Formula; Symmetry; Functional; Distance to the next valence band [eV]
TlRhBr₆; C2/m, No. 12; r²SCAN+rVV10; 0.15
Ba₄GaNbO₈; P2₁/c, No. 14; r2SCAN meta-GGA; 0.00
Cs2Na2ZnAs2; R-3m; r²SCAN+rVV10; 0.00
RbTlB₂Cl₈; P-3, No. 147; r²SCAN+rVV10; 0.02
LaWN₃; R3c, No. 161; r2SCAN meta-GGA; 0.63
ZnInAlTe₂Se₂; C2, No. 5; r²SCAN+rVV10; 0.34
MgBe₂Se₃; Cc, No. 9; r2SCAN meta-GGA; 0.01
Ag2InBS4; I-4; r2SCAN meta-GGA; 0.76
K2ThF6; P-62m; r2SCAN meta-GGA; 0.00
Rb₃Ca₂PaSe₆; C2/m, No. 12; r²SCAN+rVV10; 0.00
KEr(SO4)2; P21/c; r2SCAN meta-GGA; 0.00
Cs2ThMo3O12; Pnnm; r2SCAN meta-GGA; 0.00
Rb5TlCl6; C2/m; r²SCAN+rVV10; 0.80
Hg3ZnS4; P-43m; r²SCAN+rVV10; 0.00
CsIn₂Sn₂Br₇; Imm2, No. 44; r²SCAN+rVV10; 0.21
Bi₂MgPdO₆; P2₁/c, No. 14; r2SCAN meta-GGA; 0.00
C9H16N2O4S; P21; r²SCAN+rVV10; 0.00
La₃SbO₄Cl₄; Pmm2, No. 25; r2SCAN meta-GGA; 0.73
C₁₃H₁₈BrNO; P2₁, No. 4; r²SCAN+rVV10; 0.00
K₂GeSi₃O₉; P6₃/m, No. 176; r2SCAN meta-GGA; 0.00
Cs2PtCl4F2; I4/mmm; r²SCAN+rVV10; 0.07
SrPbZn2O2S2; P3m1; r2SCAN meta-GGA; 0.00
Pb₂UO₂(TeO₃)₃; P2₁/c, No. 14; r2SCAN meta-GGA; 0.00
elpasolite Cs₂NaYF₆; -; r2SCAN meta-GGA; 0.00